[r²SCAN+U] Li2Ba7SrMn2W2Te2O24 (R3m): formation energy = -2.56 eV per atom